Computed values

With GGA-PBEsol, we obtain for Ag6Cu6Sn3Sb (Pmm2) (-4.5% biaxial strain in the (001) plane, other dimensions held) (remark: doubtful) a density of states within about 0.4 eV of the Fermi energy of 0.238 states/eV per atom and an elastic strain energy of 58.68 meV atom⁻¹.

With GGA-PBE, we obtain for Hg2Sr2CTe (P-6) (at 0.5 GPa) a density of states within about 0.4 eV of the Fermi energy of 0.289 states/eV per atom.

Calculations on CoScSi (Pnma) with r²SCAN (remark: doubtful: the average over energy may be far from the value at the Fermi level itself, and can even change the other way) yield a density of states within about 0.4 eV of the Fermi energy of 0.466 states/eV per atom.

With r²SCAN, we obtain for CrTi6C4Al (P-6m2) (+1% biaxial strain in the (0001) plane) a density of states within about 0.4 eV of the Fermi energy of 0.388 states/eV per atom, a DOS spin polarization near EF of 6.67 %, a largest local spin magnetic moment μ_spin of 3.337 μ_B, an elastic strain energy of 3.051 meV atom⁻¹ and an avg. in-plane stress (+ = tension) of 3.969 GPa.

Calculations on Ti5B2Si (I4/mcm) (on the lattice of V5B2Si) with r²SCAN yield a density of states within about 0.4 eV of the Fermi energy of 1.050 states/eV per atom.

With GGA-PBE, we obtain for Ti3NbO8 (Immm) (remark: doubtful) a density of states within about 0.4 eV of the Fermi energy of 0.360 states/eV per atom.

With GGA-PBEsol, we obtain for MnCdPI (Cm) a density of states within about 0.4 eV of the Fermi energy of 0.411 states/eV per atom and a largest local spin magnetic moment μ_spin of 3.157 μ_B.

Calculations on NbZr6N7 (R-3m) with BLYP yield a density of states within about 0.4 eV of the Fermi energy of 0.344 states/eV per atom.

With r²SCAN, we obtain for SmBCO (Cu3SmBa2O7) a density of states within about 0.4 eV of the Fermi energy of 0.300 states/eV per atom, a DOS spin polarization near EF of 34.03 % and a largest local spin magnetic moment μ_spin of 4.911 μ_B.

With GGA-PBEsol, we obtain for ScBP2 (Amm2) (at 8 GPa) a density of states within about 0.4 eV of the Fermi energy of 0.226 states/eV per atom.

Calculations on VTa3Ti4C8 (C2/m) (+1.2% uniaxial strain along [001]) with r²SCAN (remark: doubtful: the average over energy may be far from the value at the Fermi level itself, and can even change the other way) yield a density of states within about 0.4 eV of the Fermi energy of 0.333 states/eV per atom.

Calculations on V3S4 (C2/m) (spins alternating (010) planes) with GGA-PBE yield a density of states within about 0.4 eV of the Fermi energy of 0.525 states/eV per atom, a largest local spin magnetic moment μ_spin of 1.560 μ_B and a total energy referenced to the ferromagnetically initialised calculation of -4.15 meV per V atom.

With PW91, we obtain for Ru6LaLuSi4 (P6/mmm) (at 4.5 GPa) a density of states within about 0.4 eV of the Fermi energy of 0.791 states/eV per atom.

Calculations on Mo8N5 (P-4m2) with DFT-LDA yield a density of states within about 0.4 eV of the Fermi energy of 0.611 states/eV per atom.

Calculations on Co7Mo3W3 (R3m) with DFT-LDA yield a density of states within about 0.4 eV of the Fermi energy of 1.122 states/eV per atom, a DOS spin polarization near EF of -4.38 % and a largest local spin magnetic moment μ_spin of 0.864 μ_B.

Calculations on Al2Pt3Co3 (Fmmm) (spins alternating (001) planes) with DFT-LDA yield a density of states within about 0.4 eV of the Fermi energy of 1.263 states/eV per atom and a largest local spin magnetic moment μ_spin of 1.021 μ_B.

With DFT-LDA, we obtain for MoWP2I2 (Pmc2_1) (+2% uniaxial strain along [001]) a density of states within about 0.4 eV of the Fermi energy of 0.607 states/eV per atom.

Calculations on GaW4S8 (F-43m) (-0.75% biaxial strain in the (001) plane) with GGA-PBEsol (remark: doubtful: the average over energy may be far from the value at the Fermi level itself, and can even change the other way) yield a density of states within about 0.4 eV of the Fermi energy of 0.372 states/eV per atom.

Calculations on Pd2RuTiSi8 (P2/m) (at 4 GPa) with SCAN yield a density of states within about 0.4 eV of the Fermi energy of 0.353 states/eV per atom.

With GGA-PBE, we obtain for HfTi2Nb3N6 (C2/m) (+2% uniaxial strain along [001], other dimensions held) a density of states within about 0.4 eV of the Fermi energy of 0.432 states/eV per atom.

With PBE+D3(BJ), we obtain for MoWV2S8 (Pmm2) (+1.5% biaxial strain in the (010) plane) (remark: doubtful) a density of states within about 0.4 eV of the Fermi energy of 0.457 states/eV per atom.

With GGA-PBEsol, we obtain for Ti5Ge3 (P6_3/mcm) (+3% uniaxial strain along [0001]) a density of states within about 0.4 eV of the Fermi energy of 0.791 states/eV per atom, an elastic strain energy of 10.55 meV atom⁻¹ and a uniaxial tensile stress (negative in compression) of 6.986 GPa.

With r²SCAN, we obtain for Cr4InAuTe8 (F-43m) a density of states within about 0.4 eV of the Fermi energy of 0.155 states/eV per atom, a DOS spin polarization near EF of 44.63 % and a largest local spin magnetic moment μ_spin of 3.076 μ_B.

Calculations on WNb3S8 (Imm2) with DFT-LDA (remark: doubtful) yield a density of states within about 0.4 eV of the Fermi energy of 0.558 states/eV per atom.